Si(001)-(2×1):H surface with SB steps of the rebonded type, bare only at the reaction site, reaction GeCl2(g) → GeCl2* (addition to dangling bonds; the Ge atom bridges the two sites) at two neighbouring rebonded atoms at a step's foot (bare Si and bare Si), 4.73 nm² cell by ωB97M-V//r²SCAN+rVV10 (remark: not checked against measurements; one of the step's bonds has already formed) → reactant adsorption energy (negative if bound) -2.89 eV
OH-terminated α-cristobalite SiO2(101), 4.9 single SiOH/nm², reaction O-H* + SiPh(OMe)3 → O-SiPh(OMe)2* + MeOH (first ligand exchange), 1.63 nm² cell by r²SCAN+rVV10 (remark: not checked against measurements) → reactant adsorption energy (negative if bound) -1.18 eV, E_rxn (separated products vs. separated reactants) -0.66 eV, energy of reaction from isolated reactants to isolated products, at the best site identified -0.91 eV, reaction energy to the adsorbed product state, referenced to the separated reactants, before desorption -1.06 eV, E_des (product) 0.41 eV